DFT results

Calculations on an O atom (bonded to 1 In, 1 Ga and 1 Zn; 3.94 Å from the defect) at interstitial H (charge +1; as a hydroxyl; nearest metals Zn at 2.5 Å, In at 2.6 Å, Ga at 2.6 Å, Zn at 2.6 Å and Zn at 2.8 Å) in amorphous InGaZnO4 of low density (4.75 g/cm³) with r2SCAN meta-GGA (remark: such values missed their lab check; a learned potential made the glass; includes a lasting rearrangement of the glass) yield an oxygen-17 quadrupolar coupling C_Q of 4.27 MHz and an asymmetry η_Q of the quadrupole coupling tensor of 0.48.